Simulation summary

Task: estimate the vdW-DF-C09 result for Sc_Nb (next to 3 In, 12 Mn and 1 Nb) in FeInMn7Nb3 (P3m1, no. 156) (1 of 9 replaced) (remark: doubtful: it includes the strain energy of another functional's geometry).
Answer: substitution energy -0.12 eV

Task: estimate the AM05 result for Ag_Au (site 4 of 4) in Al8Au4CaSi (P4mm, no. 99) (1 of 8 replaced) (remark: doubtful: it includes the strain energy of another functional's geometry).
Answer: substitution energy 1.07 eV

Task: estimate the TM result for Bi substituting for Te (next to 4 Hg) in CdHg4Se2Te3 (F222) (1 in 9) (remark: doubtful: it includes the strain energy of another functional's geometry).
Answer: substitution energy 1.33 eV

Q: What does PET-MAD-S 1.6 (machine-learned potential) give for Ba_La in Ga3LaNi (I4mm, no. 107) (1 of 5 replaced)?
A: The substitution energy is 1.27 eV.

Task: estimate the optB88-vdW result for Pt substituting for Ru in TiRu4Al3 (I4/mmm) (1 in 16) (remark: doubtful: it includes the strain energy of another functional's geometry).
Answer: substitution energy -1.27 eV

Task: estimate the HSE06 result for Hf_Fe (site 2 of 2) in beta-iron disilicide (1 of 16 replaced).
Answer: substitution energy 2.87 eV

Task: estimate the r²SCAN+SOC result for Zr_Ta in Mo3Ta (P4/nmm, no. 129) (1 of 8 replaced).
Answer: substitution energy 0.49 eV

Q: What does PBEsol give for Se_Sb in ordered In0.8Ga0.2P0.6Sb0.4 (F222, no. 22) (1 of 6 replaced)?
A: The substitution energy is -0.54 eV.

Task: estimate the GAM result for Fe_Ge in GeO8Zr3 (I-42m, no. 121) (1 of 4 replaced) (remark: doubtful: it includes the strain energy of another functional's geometry).
Answer: substitution energy 2.93 eV

Task: estimate the PBEsol result for a vanadium-on-chromium substitution in C11b AlCr2 (1 of 18 replaced).
Answer: substitution energy -0.10 eV

Task: estimate the r²SCAN+SOC result for Zr_La (next to 3 Rh) in CoLa8Rh3 (R-3m, no. 166) (1 of 16 replaced) (remark: doubtful: it includes the strain energy of another functional's geometry).
Answer: substitution energy 0.81 eV

Task: estimate the LDA result for Ta_Hf in ordered Hf0.5Ti1.5Al (P-3m1, no. 164) (1 of 6 replaced) (remark: doubtful: it includes the strain energy of another functional's geometry).
Answer: substitution energy 0.18 eV

Task: estimate the SG4 result for Cl_Se (next to 2 Bi, 1 La and 3 Li) in BiLaLi2Se4 (P2/m, no. 10) (1 of 16 replaced) (remark: doubtful).
Answer: substitution energy -0.06 eV

Q: What does PBEsol give for Bi_Ti in lithium niobate-type magnesium titanate (1 of 8 replaced)?
A: The substitution energy is 7.34 eV.

Q: What does PET-OMat-S (machine-learned potential) give for Lu substituting for Y in fergusonite YNbO4 (C2/c) (1 in 4)?
A: The substitution energy is -0.05 eV.

Q: What does PBEsol give for Ga_Hf (4-fold site) in Hf3Si2 (P4/mbm, no. 127) (1 of 18 replaced)?
A: The substitution energy is 1.31 eV.